First-principles data

Crystal, Symmetry, Method, Remark, E_form [eV/atom]
In2SnSi3O11, #1, optB88-vdW, doubtful: it includes the strain energy of another functional's geometry, -2.3
VAlC2, #156, TM, -, 0.1